DFT results

Task: estimate the r2SCAN+rVV10 result for Pt(MeCp)Me3 adsorbed on fluorinated wurtzite ZnO(10-10), with 11.9 F per nm² (coverage 0.75 per nm², intact) (remark: the surface is metastable, as it has a lower form; a bond of the surface opens).
Answer: closest bonding distance of adsorbate Pt to surface Zn 2.62 Å, largest Pt-C bond length change upon adsorption 0.032 Å and largest adsorption-induced change in C-C bond length 0.023 Å